Computed values

Ag₆TaVSe₈ (silver tantalum vanadium selenide) in No. 115 was studied in r2SCAN+rVV10, where its V–Se nearest-neighbor distance equals 2.39 Å, its Ta–Se nearest-neighbor distance equals 2.48 Å and its Ag–Se nearest-neighbor distance equals 2.57 Å.
Within r²SCAN, CsCu₂GeF₈ in No. 12 is found to have a Ge–F nearest-neighbor distance of 1.80 Å, a Cu–F nearest-neighbor distance of 1.93 Å and a Cs–F nearest-neighbor distance of 3.00 Å.
Within r2SCAN+rVV10, RbCrP2Se6S in C2 is found to have a P–S nearest-neighbor distance of 2.15 Å, a P–Se nearest-neighbor distance of 2.18 Å, a Cr–Se nearest-neighbor distance of 2.52 Å and a Rb–S nearest-neighbor distance of 3.43 Å.
TlPb₂InBr₆ (thallium lead indium bromide) in No. 146 was studied in r2SCAN+rVV10, where its Pb–Br nearest-neighbor distance equals 2.96 Å, its In–Br nearest-neighbor distance equals 3.28 Å and its Tl–Br nearest-neighbor distance equals 3.31 Å.
Within r²SCAN, the Pd-Cu-Au compound Pd₅Cu₂Au₅ in No. 12 is found to have a Cu–Au nearest-neighbor distance of 2.69 Å, a Pd–Cu nearest-neighbor distance of 2.69 Å, a Pd–Au nearest-neighbor distance of 2.74 Å and a minimum Pd–Pd interatomic distance of 2.75 Å.
Zr3Mn in Immm was studied in r²SCAN, where its Zr–Mn nearest-neighbor distance equals 3.07 Å and its minimum Zr–Zr interatomic distance equals 3.07 Å.
Within r²SCAN, V₁₂RuSi₃ (vanadium ruthenium silicide) in No. 47 is found to have a minimum V–V interatomic distance of 2.27 Å, a V–Si nearest-neighbor distance of 2.60 Å and a V–Ru nearest-neighbor distance of 2.61 Å.
KLi3Pa2Se6 in C2/m was studied in r2SCAN+rVV10, where its Li–Se nearest-neighbor distance equals 2.63 Å, its Pa–Se nearest-neighbor distance equals 2.72 Å and its K–Se nearest-neighbor distance equals 3.20 Å.
Within r²SCAN, Ba2SrSi2 in P4/mbm is found to have a minimum Si–Si interatomic distance of 2.38 Å, a Sr–Si nearest-neighbor distance of 3.39 Å and a Ba–Si nearest-neighbor distance of 3.48 Å.
Within r2SCAN+rVV10, C20H13ClN2O3S in P-1 is found to have a C–S nearest-neighbor distance of 1.77 Å.
Within r²SCAN, BaPt₂Si₄ (barium platinum silicide) in No. 139 is found to have a Pt–Si nearest-neighbor distance of 2.36 Å and a Ba–Si nearest-neighbor distance of 3.57 Å.
Within r²SCAN, the La-Pd-Al compound LaPd₂Al₂ in No. 139 is found to have a Pd–Al nearest-neighbor distance of 2.53 Å and a La–Pd nearest-neighbor distance of 3.29 Å.
Ta4NiIr in I422 was studied in r²SCAN, where its Ni–Ir nearest-neighbor distance equals 2.51 Å and its Ta–Ni nearest-neighbor distance equals 2.67 Å.
Zr5Co2Pd in I4/mcm was studied in r²SCAN, where its Zr–Co nearest-neighbor distance equals 2.61 Å and its Zr–Pd nearest-neighbor distance equals 2.81 Å.
Within r²SCAN, the La-Ni-Al compound La₃Ni₂Al₃ in No. 63 is found to have a Ni–Al nearest-neighbor distance of 2.45 Å, a La–Al nearest-neighbor distance of 3.07 Å and a La–Ni nearest-neighbor distance of 3.10 Å.
Within r2SCAN+U, Cr₃O(PO₄)₃ in No. 11 is found to have a P–O nearest-neighbor distance of 1.51 Å and a Cr–O nearest-neighbor distance of 1.76 Å.
Within r²SCAN, the Cu-Ag compound Cu₃Ag₁₇ in No. 1 is found to have a minimum Cu–Cu interatomic distance of 2.62 Å, a Cu–Ag nearest-neighbor distance of 2.69 Å and a minimum Ag–Ag interatomic distance of 2.75 Å.
Hf3Zr3CoGa2 in P-62m was studied in r²SCAN, where its Zr–Co nearest-neighbor distance equals 2.56 Å and its Hf–Ga nearest-neighbor distance equals 2.90 Å.
Li₂SrPbSb₂ (lithium strontium lead antimonide) in No. 164 was studied in r2SCAN+rVV10, where its Li–Sb nearest-neighbor distance equals 2.87 Å, its Li–Pb nearest-neighbor distance equals 3.06 Å and its Sr–Sb nearest-neighbor distance equals 3.43 Å.
Within r²SCAN, BiTiTaO6 in P-31c is found to have a Ti–O nearest-neighbor distance of 1.96 Å, a Ta–O nearest-neighbor distance of 1.98 Å and a Bi–O nearest-neighbor distance of 2.38 Å.
Within r2SCAN+rVV10, RbAlThTe₄ (rubidium aluminum thorium telluride) in No. 11 is found to have an Al–Te nearest-neighbor distance of 2.57 Å, a Th–Te nearest-neighbor distance of 3.13 Å and a Rb–Te nearest-neighbor distance of 3.52 Å.
the Fr-In-Sn compound FrInSn in No. 129 was studied in r²SCAN, where its In–Sn nearest-neighbor distance equals 3.05 Å and its Fr–Sn nearest-neighbor distance equals 3.87 Å.
the Zr-Pd-Al compound ZrPdAl₂ in No. 62 was studied in r²SCAN, where its Pd–Al nearest-neighbor distance equals 2.51 Å and its Zr–Al nearest-neighbor distance equals 2.89 Å.
Within r²SCAN, Co2AlB2 in Cmmm is found to have a minimum B–B interatomic distance of 1.77 Å, a Co–B nearest-neighbor distance of 2.10 Å and an Al–B nearest-neighbor distance of 2.32 Å.
Within r2SCAN+U, MgMn₃O₇ (magnesium manganese oxide) in No. 148 is found to have a Mn–O nearest-neighbor distance of 1.85 Å and a Mg–O nearest-neighbor distance of 1.97 Å.
the V-W-Ru compound V₂WRu₉ in No. 160 was studied in r²SCAN, where its V–Ru nearest-neighbor distance equals 2.60 Å, its minimum Ru–Ru interatomic distance equals 2.63 Å and its W–Ru nearest-neighbor distance equals 2.64 Å.
CsBiCd₂Br₈ (cesium bismuth cadmium bromide) in No. 12 was studied in r2SCAN+rVV10, where its Cd–Br nearest-neighbor distance equals 2.52 Å, its Bi–Br nearest-neighbor distance equals 2.86 Å and its Cs–Br nearest-neighbor distance equals 3.64 Å.
Within r²SCAN, Bi₂Au₅F₂₁ (bismuth gold fluoride) in No. 2 is found to have an Au–F nearest-neighbor distance of 1.90 Å and a Bi–F nearest-neighbor distance of 2.19 Å.
Within r²SCAN, ThNi2Si2 in I4/mmm is found to have a Ni–Si nearest-neighbor distance of 2.33 Å and a Th–Ni nearest-neighbor distance of 3.13 Å.
Am3O4Br in Cmcm was studied in r²SCAN, where its Am–O nearest-neighbor distance equals 2.23 Å and its Am–Br nearest-neighbor distance equals 3.20 Å.
Within r2SCAN+U, CaNpVO₆ (calcium neptunium vanadium oxide) in No. 14 is found to have a V–O nearest-neighbor distance of 1.70 Å, a Np–O nearest-neighbor distance of 1.88 Å and a Ca–O nearest-neighbor distance of 2.34 Å.
Within r2SCAN+U+rVV10, Tl₂VBr₄F₂ in No. 139 is found to have a V–F nearest-neighbor distance of 1.76 Å, a V–Br nearest-neighbor distance of 2.53 Å and a Tl–Br nearest-neighbor distance of 3.38 Å.